Calculated properties

## AgCoF$_{5}$ (C2/m)
r2SCAN+U results
mean Bader charge on silver atoms: 1.33 e
mean Bader charge on cobalt atoms: 2.02 e
mean Bader charge on fluorine atoms: -0.67 e

## Mg5Cu4Zn (P4/mmm)
r²SCAN results
C$_{11}$: 95.5 GPa
C$_{12}$: 63.0 GPa
C$_{13}$: 59.8 GPa
C$_{33}$: 94.9 GPa
C$_{44}$: 68.8 GPa
C$_{66}$: 69.8 GPa

## VCoAl (Cmcm)
r²SCAN results
first-neighbor distance r(Co–Al): 2.46 Å
V–V nearest-neighbor distance: 2.47 Å

## Hf$_{2}$PdCu$_{3}$Al$_{2}$ (P$\bar{4}$m2)
r²SCAN results
Bader volume averaged over Hf sites: 13.5 Å^3
Bader volume averaged over Pd sites: 22.0 Å^3
Bader volume averaged over Cu sites: 16.9 Å^3
Bader volume averaged over Al sites: 10.5 Å^3

## La8CoRuPt2 (P2/m)
r²SCAN results
formation energy: -0.48 eV per atom

## SrNi5As3 (Cmcm)
r²SCAN results
bandwidth of hyperbolic dispersion: 0.00 eV
mean imaginary part of the interband dielectric function from 800 to 2500 nm: 35

## La$_{2}$Ni$_{3}$RuSb$_{4}$ (P$\bar{4}$m2)
r²SCAN results
local magnetic moment on Ru: 0.62 μB

## Sc3HfPt2 (Pmc21)
r²SCAN results
reflectance at 450 nm: 41 %
reflectance at 550 nm: 49 %
reflectance at 633 nm: 50 %
reflectance at 650 nm: 50 %

## Bi2MgMnS4Br2 (C2/m)
r²SCAN results
formation energy: -0.97 eV per atom

## MgMn$_{2}$Pt$_{3}$ (P4/mmm)
r²SCAN results
EFG tensor eigenvalue V$_{zz}$ for Mg: -0.68 ×10²¹ V/m²
EFG asymmetry (Mg): 0.00
magnitude of the Mg quadrupole coupling constant: 3.28 MHz
highest-frequency Mg NQR line: 0.985 MHz
EFG tensor eigenvalue V$_{zz}$ for Mn: -2.19 ×10²¹ V/m²
EFG asymmetry (Mn): 0.00

## LaCuP (P$\bar{6}$m2)
r²SCAN results
volume-normalised absorption cross-section of a small spherical particle in water over 400–700 nm: 14 μm²/μm³
volume-normalised absorption cross-section of a small spherical particle in water over 700–1350 nm: 4.3 μm²/μm³

## Pd2InTe3 (P-3m1)
r2SCAN+rVV10 results
mean Bader charge on palladium atoms: -0.28 e
mean Bader charge on indium atoms: 0.64 e
mean Bader charge on tellurium atoms: -0.03 e